Calculated properties

Cd1 Pb1 Se2 (No. 160), at 1 gigapascals; DFT (PBEsol); lattice constant a 4.291 Å; lattice constant c 24.14 Å; density 6.181 g/cm³; mean distance to the nearest neighbour 2.689 Å; shortest distance from Se to its first shell of neighbours 2.616 Å; longest distance from Se to its first shell of neighbours 2.849 Å